- tetragonal N3 Nb4 in I4/mmm: RPBE on rescaled r2SCAN geometries formation energy from the elements -0.85 eV/atom